Computed values

* LaMg₂O₆W [R3]: r2SCAN meta-GGA V/N 11.7 Å3/atom
* ordered CaZn₂Al₀.₅Ga₁.₅ [C222]: SG4 V/N 18.5 Å3/atom